Computed values

Formula & Symmetry & Case & Method & Remark & Result \\
\hline
amorphous indium gallium zinc oxide with an atomic ratio of In:Ga:Zn = 4:2:3 & - & O atom (bonded to 2 In and 1 Ga at 1.84 to 2.09 Å), quenched, defect-free, sample ID 1 & r2SCAN with semicore states & such values missed their lab check; a learned potential made the glass & oxygen-17 quadrupolar coupling C_Q 4.21 MHz \\
the reaction NH3* + O* → NH2* + OH* on Ru(10-15) precovered with 8.9 O per nm² & - & 1.35 nm² cell & r2SCAN+rVV10//rev-vdW-DF2 & the same calculation in rev-vdW-DF2 missed its lab check on clean surfaces' barriers; the layer rearranges into a higher form than its reference, and a lower one may exist; the search may have missed a lower arrangement of the layer & E_act vs. separately adsorbed reactants 1.21 eV; E_TS − E(separately adsorbed products) 1.04 eV; transition-state energy relative to that on the clean surface, both referenced to the gas phase 1.30 eV \\
W (tungsten) & Im3̄m, no. 229 & relaxed [100] tensile loading at a fixed hydrostatic pressure of 8 GPa, with the pressurized crystal as the stress and strain reference & DFT (PBEsol) & - & true stress at 15% elongation 31.4 GPa; true stress at 17.5% elongation 29.8 GPa \\
AlN(101̄0) passivated with one NH₂ group on every outermost Al and one H atom on every outermost N & - & band of the symmetric C-H stretch of CH3 bonded to N (one mode per cell) at the reacting site after the step N-H* + Hf(NEtMe)4 → N-Hf(NEtMe)3* + HNEtMe, A_cell = 0.9 nm² & rev-vdW-DF2 & the product may have lower forms & harmonic frequency 2824 cm^-1 \\
gas-phase dissociative ionization e⁻ + InH(NEtMe) → In(NEtMe) + H⁺ + 2 e⁻ & - & - & CCSD(T)//ωB97X-D3(BJ) & not checked against measurements & thermodynamic threshold energy at 0 K 14.62 eV \\
an isolated pair of neutral Cd atoms & - & lowest electronic state found & scalar-relativistic r2SCAN & - & E(next) − E(lowest) for the electron configurations found at R = 1.4 Å 0.59 eV; E(next) − E(lowest) for the electron configurations found at R = 1.5 Å 0.20 eV; E(next) − E(lowest) for the electron configurations found at R = 1.6 Å 0.13 eV; E(next) − E(lowest) for the electron configurations found at R = 1.8 Å 0.61 eV; E(next) − E(lowest) for the electron configurations found at R = 2 Å 0.98 eV \\
Si (silicon) & - & substitutional N paired with substitutional Au (N(Si)–Au(Si)), charge 0, spin 1, about C3v symmetry, nucleus: Si with 4 Si at 2.36 Å, 5.9 Å from the atom with the most spin, mean of 3 alike & r2SCAN on HSE06 geometries & the ground state is unsure; the isotropic part lacks core polarization & Fermi-contact hyperfine coupling a for silicon-29 -7.10 MHz; axial component b of the ²⁹Si hyperfine tensor (A∥ = a + 2b) -1.42 MHz \\
bare TiN(100) & - & intact adsorbed H2O, coverage 0.86 per nm² & r2SCAN on r2SCAN+rVV10 geometries & - & Φ_(surface+adsorbate) 2.57 eV \\
EtCp* → cyclo[C(CHCH₃)CHCHCHCH]* + H* on Mo(110) & - & - & RPBE//rev-vdW-DF2 & not checked against measurements & energy of reaction with all species adsorbed separately -0.25 eV \\
N on O's site in amorphous Ga-Zn oxide (Ga:Zn = 1:5) & - & at an O site originally bonded to Zn at 1.90 Å, Zn at 1.95 Å, Zn at 1.99 Å, Zn at 2.06 Å & DFT (r2SCAN) & a learned potential made the glass; not checked against measurements, and a related check on crystals missed; the RPA puts such levels lower in energy; one site in one model & charge-state transition level (+/−) under the CBM 0.98 eV \\
monoclinic hafnia & - & interstitial H atom paired with a Sc dopant on a Hf site (Hᵢ–Sc(Hf)), total magnetic moment 1 μB for q = -1 and 0 μB for q = -2 & hybrid DFT (HSE06) & one charge is never the lowest (negative U); the pair isn't bound at some charges; one vibration describes it poorly; the host also self-traps holes; from an extrapolated curve; such barriers missed their lab check, and real ones can be far lower & non-radiative hole-capture barrier by Marcus theory, starting from charge state -2 0.03 eV \\
the gas-phase reaction HfCpCl3 + Si(OSiH3)3 → HfCpCl2 + SiCl(OSiH3)3 & - & second reactant: a molecular model of an E′ centre, which is a threefold Si with an unpaired electron; surface modeled: silica & PBE0-D3(BJ)//ωB97X-D3(BJ) & not checked against measurements; strong spin-orbit coupling is left out & H(products) − H(reactants) at 298 K -9.3 kJ/mol \\
gaseous tetraisopropoxotitanium (Ti(OiPr)4) & - & O atom (bonded to C and Ti; one of 4 alike), isolated gas-phase molecule & PBEsol ΔSCF on r2SCAN+rVV10 geometries & - & binding energy E_b of the oxygen 1s level with respect to the vacuum level on a scale anchored to one measured peak 536.44 eV; E_B(O 1s) − E_B(O 1s of O bonded to 2 H in gas-phase H₂O) -3.47 eV \\
the gas-phase dissociative electron attachment e⁻ + ZnCl(iPr-amd) → ZnCl + iPr-amd⁻ & - & iPr-amd: N,N'-diisopropylacetamidinato & ωB97M-V//ωB97X-D3(BJ) & not checked against measurements & thermodynamic threshold energy at 0 K 1.90 eV \\
bare α-Al2O3(0001) & - & Cl atom (bonded to Si, and to Al of the surface) of intact adsorbed SiHCl3, coverage 0.73 per nm² & PBEsol ΔSCF on r2SCAN+rVV10 geometries & not checked against measurements; at best metastable, as a reacted form is lower; a bond of the surface opens & Cl 2p3/2 BE shift (reference: Cl attached to Si in SiHCl₃ vapor) -1.65 eV \\
CaRu2Ge2 & I4/mmm & - & DFT (r2SCAN) & - & cell length a 4.258 Å; c lattice constant 9.958 Å \\
amorphous indium gallium zinc oxide with an atomic ratio of In:Ga:Zn = 3:1:1 & - & Zn atom (bonded to 5 O; 3.14 Å from the defect) at an O vacancy holding one H (charge +1; as H on metal; the missing O was bonded to 2 In and 2 Zn; nearest metals Zn at 2.0 Å, In at 2.1 Å, In at 2.4 Å, Zn at 2.6 Å and Zn at 3.1 Å) & DFT (r2SCAN) & not checked against measurements; a learned potential made the glass; without the cell's charged background, about 0.2 eV higher per unit of positive charge; with the core hole its sign may differ & initial-state Zn 1s binding energy relative to the average for zinc in the defect-free film 0.26 eV; Zn 1s BE shift (initial state only, same atom, defective minus pristine) 0.12 eV \\
gas-phase reaction WH6 + NH3 → WH5(NH2) + H2 & - & - & CCSD(T)//PBE0-D3(BJ) & not checked against measurements; the reactants first form a complex; the barrier from the reactants' complex may be much higher & single-step enthalpy barrier at 298 K from separated reactants -1.9 kJ/mol \\
layer of C adatoms on the Si-terminated (101̄1) surface of hexagonal MoSi₂ & - & lateral cell area: 1.07 nm² & r2SCAN+rVV10//rev-vdW-DF2 & not checked against measurements; the surface itself rearranges & adsorbate formation energy averaged over the layer, 3.7 nm⁻², with chemical potentials set by CH₄(g) and H₂(g) 1.97 eV; adsorbate formation energy averaged over the layer, 5.6 nm⁻², with chemical potentials set by CH₄(g) and H₂(g) 2.03 eV; adsorbate formation energy averaged over the layer, 7.5 nm⁻², with chemical potentials set by CH₄(g) and H₂(g) 2.15 eV; adsorbate formation energy averaged over the layer, 10.3 nm⁻², with chemical potentials set by CH₄(g) and H₂(g) 2.37 eV; adsorbate formation energy averaged over the layer, 11.2 nm⁻², with chemical potentials set by CH₄(g) and H₂(g) 2.41 eV \\
a-TiO₂ (4.1 OH/nm²) & - & reaction [C2H3O2]* + MoCl5 → Cl* + [C2H3O2]MoCl4* at a full inhibitor layer of acetic acid (bound by AcOH + OH* → C2H3O2* + H2O; 4.1 per nm²), less one molecule per cell,, slab cell with a surface area of 1.46 nm² & r2SCAN+rVV10 & not checked against measurements; an unconfirmed saddle; one patch of a glass that a learned potential made; other bonds change too & saddle-point energy relative to the isolated reactants -0.10 eV; activation barrier relative to the adsorbed state 1.12 eV \\
a-SiO₂ (4.1 OH/nm²) & - & reaction O-H* + MoO2Cl2 → O-MoO2Cl* + HCl at a full inhibitor layer of bis(dimethylamino)dimethylsilane (bound by SiMe2(NMe2)2 + H* → SiC4H12N* + C2H7N; 2.1 per nm²), less one molecule per cell,, slab cell with a surface area of 1.45 nm² & r2SCAN+rVV10 & an unconfirmed saddle; one patch of a glass that a learned potential made; the reference layer relaxed to a lower form; the slab has a lower form & transition-state H–Cl distance (reacting atoms) 1.53 Å; transition-state Mo–O distance (reacting atoms) 2.04 Å; transition-state O–H distance (reacting atoms) 1.22 Å; transition-state Mo–Cl distance (reacting atoms) 3.26 Å \\
SiH₃ adlayer on the Sc/Si-terminated ScSi(010) surface (c < a < b) & - & lateral cell area: 1.16 nm² & optB88-vdW//rev-vdW-DF2 & not checked against measurements & adsorbate formation energy averaged over the layer, 0.9 nm⁻², with chemical potentials set by SiH₄(g) and H₂(g) -1.01 eV; adsorbate formation energy averaged over the layer, 1.7 nm⁻², with chemical potentials set by SiH₄(g) and H₂(g) -0.90 eV; adsorbate formation energy averaged over the layer, 2.6 nm⁻², with chemical potentials set by SiH₄(g) and H₂(g) -0.88 eV; adsorbate formation energy averaged over the layer, 3.4 nm⁻², with chemical potentials set by SiH₄(g) and H₂(g) -0.89 eV; adsorbate formation energy averaged over the layer, 4.3 nm⁻², with chemical potentials set by SiH₄(g) and H₂(g) -0.86 eV; adsorbate formation energy averaged over the layer, 5.2 nm⁻², with chemical potentials set by SiH₄(g) and H₂(g) -0.80 eV \\
low-density a-InGaZnO₄ (4.75 g/cm³) with interstitial H & - & structure 7, 168 atoms per cell & HSE06 (relaxed in HSE06) & a learned potential made the glass; the activation energy is too high, to judge by measurements & percolation barrier for migration, referenced to the deepest site, charge +1 1.66 eV \\
amorphous Si₃₀B₈O₇₂ (borosilicate glass, 4 B : 15 Si) & - & reaction Si-O + H2O → Si-OH + H-O of one molecule with one Si-O bond, precursor state, intact molecule beside a representative 1.62 Å bond in a 136° Si–O–Si bridge, target Si bound to 4 O, departing O to 2 Si & r2SCAN+rVV10 & the glass is a bond-switching model & net atomic charge on the attacked Si (Bader) 3.28 e; Bader effective charge of the departing O atom -1.63 e; q_Bader(O of the molecule) -1.26 e; AIM charge on the hydrogen atom being transferred 0.62 e \\
dissociative attachment process e + AlCl(NH₂) → Cl⁻ + Al(NH₂) in the gas phase & - & - & PBE0-D3(BJ)//ωB97X-D3(BJ) & not checked against measurements & thermodynamic threshold energy at 0 K -0.10 eV \\
Al(acac)(CH3) adsorbed on Al/Co-terminated CoAl(110) & - & acac: acetylacetonate & r2SCAN+rVV10//rev-vdW-DF2 & the same calculation in rev-vdW-DF2 missed its lab check; the program warned about an electronic state; the slab's lower magnetic state isn't used & formation energy relative to Al(s), CH₄(g), H₂O(g) and H₂(g) 2.51 eV \\
hexagonal La2O3 & P-3m1 & interstitial H, net spin 1 μB at charge 0 and 0 μB at charge -1, in a metastable form at charge 0 & hybrid DFT (HSE06) & one charge is never the lowest (negative U); such values missed their lab check & PL FWHM (0 K, electron capture, initial charge 0) 0.51 eV \\
polar orthorhombic (Pca21) Hf0.5Zr0.5O2 with Al on 6.25% of the cation sites and compensating vacancies on 1.56% of the O sites & - & (001) film at -2% biaxial strain, one quasi-random Hf15Zr15Al2O63 cell, uniform polarization reversal with the polar and spacer layers swapping roles & r2SCAN+rVV10 & not checked against measurements & energy barrier for polarization reversal 40.4 meV per formula unit; energy of the switched state relative to the initial state, with the dopant sites unchanged 31.3 meV per formula unit; half the switched polarization along c 47.3 μC cm⁻² \\
gas-phase reaction GeMe3(iPr-amd) → GeMe3 + iPr-amd & - & iPr-amd: N,N'-diisopropylacetamidinato & a collision-limit estimate on PBE0-D3(BJ) & not checked against measurements & log10 of the upper-bound first-order rate constant (s⁻¹) in the high-pressure limit at 200 °C -12.8; log10 of the upper-bound first-order rate constant (s⁻¹) in the high-pressure limit at 300 °C -6.9; log10 of the upper-bound first-order rate constant (s⁻¹) in the high-pressure limit at 400 °C -2.8 \\
Ir(111), with a quarter layer of O in fcc hollows (2×2) & - & Cl atom (in CH3AlCl; bonded to Al) of reacted AlMe2Cl (split into CH3AlCl (on Ir and O) and CH3 (on O)), coverage 0.98 per nm² & r2SCAN ΔSCF on r2SCAN+rVV10 geometries & its lab check passed, but had no case like this; other products may be lower & BE(Cl 2p3/2) relative to the Fermi edge with single-line experimental calibration 198.41 eV \\
aqueous cleavage of the Si-Si bond of SiH(OSiH3)2-SiH3 (a cluster model of silicon's native oxide) by water & - & neat H₂O, associative path, 3 added explicit H₂O & LC-ωPBE-D3(BJ)/SMD//B3LYP-D4 & this method missed its lab check & free energy of activation ΔG_act (25 °C, max. rise from reactants or any prior minimum) 112.3 kJ/mol; common logarithm of the transition-state theory (TST) rate per bond per second in pure water at 25 °C -6.9 \\
amorphous oxide of In and Ga in the atomic ratio 2:1 & - & In atom (neighbours O at 2.03, 2.12, 2.14, 2.14, 2.48 and 2.52 Å; nearest metal Ga at 3.16 Å; 2.4 Å from the defect) at interstitial H (charge +1; as a hydroxyl; nearest metals Ga at 2.4 Å, In at 2.4 Å, Ga at 2.6 Å, Ga at 2.6 Å and In at 2.8 Å) & LAK on r2SCAN geometries & such values missed their lab check, which had only other elements; a learned potential made the glass; includes a lasting rearrangement of the glass & ¹¹⁵In nuclear quadrupole coupling constant (C_Q) -329 MHz; asymmetry η_Q of the quadrupole coupling tensor 0.30 \\